{"compound": "MnFe5Al6", "space_group": "Cmmm", "system": "(010) surface, 12.1 Å film", "method": "DFT-PBEsol", "specific surface energy [J/m^2]": 2.2}